Computed values

HfO2(-111) (monoclinic, hydroxylated, 2.3 terminal OH nm⁻² + 2.3 bridging OH nm⁻²), O atom (in MoO2; bonded to Mo) of the adsorbed product of the step O-H* + O-MoO2Cl* → (O)2MoO2* + HCl (earlier: MoO2Cl2 binds at O-H and loses Cl as HCl), coverage 0.76 per nm² by HSE06 ΔSCF on r2SCAN+rVV10 geometries (remark: not checked against measurements; the product may have lower forms) => O 1s XPS chemical shift referenced to the O atom bonded to Mo in the free MoO2Cl2 molecule -3.07 eV